DFT results

antiparallel HfS2 homobilayer with an interlayer registry midway between AbC AcB and AbC BaC, under a vertical pressure of 2 GPa, sites lettered from the bottom, anions in capitals; rev-vdW-DF2 (remark: not checked against measurements; sensitive to the choice of valence shells); ΔE (ΔH) relative to AbC AcB stacking 22.57 meV per unit cell; interlayer separation measured between the facing planes of atoms 2.874 angstrom
antiparallel SnS2 homobilayer with an interlayer registry midway between AbC AcB and AbC BaC, under a vertical pressure of 8 GPa, sites lettered from the bottom, anions in capitals; HSE06-D3(BJ) on r²SCAN+rVV10 geometries (remark: not checked against measurements; sensitive to the layer spacing, which this method didn't relax); ΔE (ΔH) relative to AbC AcB stacking 96.41 meV per unit cell
an antiparallel bilayer of SnSe2 in AbC CbA stacking, under a vertical pressure of 4 GPa, sites lettered from the bottom, anions in capitals; r²SCAN+rVV10 (remark: not checked against measurements); ΔE (ΔH) relative to AbC AcB stacking 329.44 meV per unit cell; interlayer separation measured between the facing planes of atoms 3.411 angstrom
antiparallel bilayer of PtSe2 with its upper layer shifted 5/12 of the cell's long diagonal from AbC CbA stacking, under a vertical pressure of 2 GPa, sites lettered from the bottom, anions in capitals, AbC AcB is at 1/3; r²SCAN+rVV10 (remark: not checked against measurements); ΔE (ΔH) relative to AbC AcB stacking 25.10 meV per unit cell; interlayer separation measured between the facing planes of atoms 2.795 angstrom; out-of-plane potential difference (top minus bottom, in vacuum) 74.5 mV
an antiparallel bilayer of HfSe2 in AbC CbA stacking, under a vertical pressure of 8 GPa, sites lettered from the bottom, anions in capitals; HSE06-D3(BJ) on r²SCAN+rVV10 geometries (remark: not checked against measurements; sensitive to the layer spacing, which this method didn't relax); ΔE (ΔH) relative to AbC AcB stacking 409.14 meV per unit cell
antiparallel ZrSe2 homobilayer with the stacking sequence AbC CbA, under a vertical pressure of 2 GPa, sites lettered from the bottom, anions in capitals; DFT-LDA (remark: not checked against measurements; rough, as the gap is nearly or fully closed); ΔE (ΔH) relative to AbC AcB stacking 127.15 meV per unit cell; interlayer separation measured between the facing planes of atoms 3.199 angstrom
antiparallel PtS2 homobilayer with an interlayer registry midway between AbC AcB and AbC BaC, under a vertical pressure of 1 GPa, sites lettered from the bottom, anions in capitals; HSE06-D3(BJ) on r²SCAN+rVV10 geometries (remark: not checked against measurements; sensitive to the layer spacing, which this method didn't relax); ΔE (ΔH) relative to AbC AcB stacking 44.45 meV per unit cell